First-principles data

| Formula | Case | Method | Remark | Thermochemical threshold at 0 K [eV] |
|---|---|---|---|---|
| e + RhF2(NH2) → NH2 + RhF2+ + 2e (dissociative ionization, gas phase) | - | ωB97M-V//ωB97X-D3(BJ) | not checked against measurements; a ground state's spin is unsure | 12.57 |
| the gas-phase dissociative electron attachment e⁻ + AlBr3(py) → AlBr2(py) + Br⁻ | py: pyridine | r²SCAN-D4//ωB97X-D3(BJ) | not checked against measurements | 1.13 |
| reaction InBr3(C2H4)(g) + e⁻ → InBr2(C2H4)(g) + Br⁻(g) | - | r²SCAN-D4//ωB97X-D3(BJ) | not checked against measurements | -0.05 |
| capture of a free electron by vapor-phase Ir(CO)(PF3) with dissociation to Ir(PF3)⁻ + CO | - | ωB97M-V//ωB97X-D3(BJ) | not checked against measurements; unsure, as CCSD(T) disagrees; includes a large, rough spin-orbit shift; a ground state's spin is unsure | 0.97 |
| reaction HfHCl3(g) + e⁻ → HfCl3⁻(g) + H(g) | - | PBE0-D3(BJ)//ωB97X-D3(BJ) | not checked against measurements | 1.93 |
| gas-phase electron-impact dissociative ionization e + HCN → CH⁺ + N + 2e | parent molecule: hydrogen cyanide | CCSD(T)//ωB97X-D3(BJ) | - | 20.10 |
| gas-phase dissociative electron attachment e⁻ + Mo(NtBu) → Mo + NtBu⁻ | - | B2GP-PLYP-D3(BJ)//ωB97X-D3(BJ) | not checked against measurements; a ground state's spin is unsure; spin-contaminated | 3.49 |
| gas-phase dissociative electron attachment e⁻ + Si(OMe)3(OiPr) → Si(OMe)2(OiPr)⁻ + OCH3 | - | PBE0-D3(BJ)//ωB97X-D3(BJ) | not checked against measurements | 3.69 |